Formula	Space group	System	Theory	Result
ordered K0.5Rb0.5Au(110)	Fm-3m, no. 225	11.6 Å slab	GGA-PBE	calculated min. direct gap 0.712 eV
Mn2NiAuSb2	R3m	(11-20) surface, 6.4 Å film	GGA-PBEsol	net magnetization 1.39 μB per atom
WP2	C2/m	-	GGA-PBEsol	density of electronic states g(E) within roughly 0.2 eV on either side of the Fermi level 0.269 states/eV per atom
NiCo2FeB2	Cm, no. 8	-	PET-OMat-S (machine-learned potential)	Hill shear modulus 109.5 GPa; Young's modulus (Voigt–Reuss–Hill average) 287.4 GPa; highest zone-center phonon frequency of the computed cell 518.1 cm-1; E_mix (ref. Fe3NiB2 and Co3NiB2, both Fmm2) -1.127 meV/atom